Q: What does DFT-r2SCAN give for a phosphorus-on-silicon substitution next to a vacant carbon site in 4H-SiC (P6₃mc)?
A: The binding energy (isolated defects minus complex) for P_{Si}⁺ + Va_{C}²⁺ ⇌ (P_{Si}–Va_{C})³⁺ is -0.88 eV, the binding energy (isolated defects minus complex) for P_{Si}⁺ + Va_{C}⁺ ⇌ (P_{Si}–Va_{C})²⁺ is 0.16 eV, the binding energy (isolated defects minus complex) for P_{Si}⁺ + Va_{C}⁰ ⇌ (P_{Si}–Va_{C})⁺ is 1.01 eV, the binding energy (isolated defects minus complex) for P_{Si}⁺ + Va_{C}⁻ ⇌ (P_{Si}–Va_{C})⁰ is 1.57 eV and the binding energy (isolated defects minus complex) for P_{Si}⁺ + Va_{C}²⁻ ⇌ (P_{Si}–Va_{C})⁻ is 1.90 eV.

Task: estimate the DFT-HSE06 result for F on Se's site in 2H-MoSe2 (P63/mmc) (remark: The perfect crystal gains by a distortion that a defect or a carrier set off in another calculation, so it is probably unstable at 0 K, and these numbers are for the undistorted form).
Answer: transition level ε(+/0) measured from the VBM 0.52 eV and transition level ε(+/0) measured down from the CBM 0.95 eV

Task: estimate the DFT-HSE06 result for an arsenic-on-silicon substitution next to an arsenic-on-silicon substitution in α-quartz SiO₂ (remark: the host may rearrange around As_Si–As_Si(-2)).
Answer: metastable transition level ε(−/2−) measured from the VBM 4.79 eV and metastable transition level ε(−/2−) measured down from the CBM 2.99 eV

Task: estimate the DFT-HSE06 result for the (0001) surface of MgInGaF6 (P312) (ending in half a plane of In over 3 F, from the bulk band edges).
Answer: ionization potential (IP) 6.54 eV

Q: What does r2SCAN+U give for the (0 1 1̄) facet of copper iron vanadium oxide (Cu₃Fe₄V₆O₂₄) (P1) (O-terminated, with half a layer of Cu₂O₂ and VO₂ beneath, from the bulk band edges)?
A: The electron affinity (EA) is 5.73 eV.

Task: estimate the DFT-HSE06 result for a chemically disordered alloy of SrMo₀.₅Cr₀.₅O₄ (I4₁/a).
Answer: calculated E_g^SOC 4.09 eV, calculated direct gap E_g^dir 4.10 eV and calculated band-gap bowing 2.02 eV

Task: estimate the DFT-r2SCAN result for the (1 0 1) alpha-ZnP₂ surface (P4₃2₁2) (ZnP-terminated, with P beneath).
Answer: calculated E_g(surface) 0.00 eV

Task: estimate the DFT-HSE06 result for the (1 0 1) C₁₀H₁₂CdN₄O₄ surface (P1̄) (terminated by OH (out of C₂O₂N₂H₄), with C (out of CH), C and H beneath, from the bulk band edges).
Answer: ionization potential (IP) 6.89 eV

Q: What does r2SCAN with HSE06 band edges give for a vacant zinc site in Zn₄Se₃S (R3m) (site 3a at 0 0 0.25, in the growth that favours it most)?
A: The energy of formation for net charge +2 with the electron chemical potential at the VBM is 1.91 eV, the energy of formation for net charge -1 with the electron chemical potential at the VBM is 2.30 eV and the energy of formation for net charge -2 with the electron chemical potential at the VBM is 3.43 eV.

Task: estimate the DFT-r2SCAN result for the (0 0 1) facet of lanthanum aluminum silicide (La₄AlSi₃) (Pmm2) (La-terminated, with Si and Al beneath and, on the other side, La-terminated, with Si, Si, La and La beneath).
Answer: mean surface excess energy per unit area 0.67 J/m2 and mean direction-averaged surface stress (tensile positive) 1.3 N/m

Q: What does DFT-r2SCAN give for the (1 0 0) facet of Ti-Cr-Rh compound Ti₂CrRh (P4/mmm) (terminated by half a layer of Ti, with CrRh beneath)?
A: The workfunction is 3.51 eV.

Q: What does r2SCAN+U give for the (0 1 0) facet of hafnium molybdenum oxide (Hf₂MoO₆) (P1̄) (Hf-terminated, with O beneath, from the bulk band edges)?
A: The electron affinity (EA) is 4.84 eV.

Task: estimate the DFT-r2SCAN result for a neutral monovacancy in Au (Au-rich).
Answer: energy of formation with atoms fixed at their unrelaxed positions 0.59 eV

Task: estimate the DFT-r2SCAN result for the (1 0 0) VSbO₄ surface (I4₁md) (O-terminated, with VSbO₂ beneath).
Answer: μ_loc (topmost V atoms) 0.84 μB

Task: estimate the DFT-r2SCAN result for the (001) surface of Sc2InSe4 (Cmcm) (ending in half a plane of InSe over Se).
Answer: azimuthally averaged tensile surface stress -1.0 N/m

Task: estimate the DFT-r2SCAN result for the (1 1 0) RbSm(CO₃)₂ surface (C2/c) (O-terminated, with Rb beneath, from the bulk band edges) (remark: 4f levels left out).
Answer: ionization potential (IP) 6.73 eV

Task: estimate the DFT-r2SCAN result for the (0 0 1) facet of Ca-Rh-Sn compound CaRh₂Sn₂ (P4/nmm) (terminated by half a layer of Ca, with Sn beneath and, on the other side, terminated by half a layer of Ca, with Rh beneath).
Answer: mean surface excess energy per unit area 1.08 J/m2 and mean direction-averaged surface stress (tensile positive) 1.0 N/m

Q: What does r2SCAN with HSE06 band edges give for Si on Sb's site in wurtzite-derived Mg2SbN3 (Cmc21)?
A: The transition level ε(0/−) measured from the VBM is 1.27 eV and the transition level ε(0/−) measured down from the CBM is 1.43 eV.

Task: estimate the r2SCAN+rVV10 with HSE06 band edges result for an iridium-on-tungsten substitution in 2H-WSe₂ (remark: further charges may be stable).
Answer: no. of unpaired e⁻ (charge +1) 0.00, no. of unpaired e⁻ (charge 0) 1 and no. of unpaired e⁻ (charge -1) 0.00

Q: What does r2SCAN+rVV10 with HSE06 band edges give for C on As's site in MgCdSn2As4 (I-4) (in the growth that favours it most)?
A: The formation energy (E_F = E_g/2) is 2.89 eV.

Task: estimate the DFT-HSE06 result for Li on Si's site in LiSi2N3 (Cmc21).
Answer: transition level ε(2−/3−) measured from the VBM 2.93 eV and transition level ε(2−/3−) measured down from the CBM 3.57 eV

Q: What does DFT-HSE06 give for the (1 0 2) GdBi₂O₄Cl surface (P4/mmm) (O-terminated, with O and Bi beneath, from the bulk band edges)?
A: The ionization potential (IP) is 6.44 eV.

Q: What does DD-RSH-CAM give for a vacant tantalum site in lithium tantalum niobium oxide (Li₄TaNb₃O₁₂) (R3)?
A: The transition level ε(0/−) measured from the VBM is 3.05 eV, the transition level ε(0/−) measured down from the CBM is 3.19 eV, the transition level ε(−/5−) measured from the VBM is 3.26 eV and the transition level ε(−/5−) measured down from the CBM is 2.98 eV.

Q: What does r2SCAN+rVV10 give for ZnC2S2O6F6 (R-3)?
A: The out-of-plane distance between a layer's outermost nuclei is 7.77 angstrom, the lattice strain on going from bulk to free-standing monolayer is 0.0 %, the bulk interlayer spacing is 10.22 angstrom and the nearest atom-pair distance across the interlayer gap is 2.93 angstrom.